Simulation summary

Task: estimate the Boltzmann equation in the hybrid HSE06 result for Cu2CdSnSe3S (Cm) (temperature: 300).
Answer: average κ_L at 300 K (HSE06, BTE) 4.96 W/mK, lattice thermal conductivity along the least conductive direction at 300 K (BTE, HSE06) 4.50 W/mK, κ_L,max/κ_L,min at 300 K (HSE06, BTE) 1.18, HSE06 mean relative line width of the phonon modes at 300 K from the Peierls-Boltzmann equation 4.11 % and HSE06 BTE fraction of phonon thermal conductivity arising from intermode tunneling at 300 K 2.06 %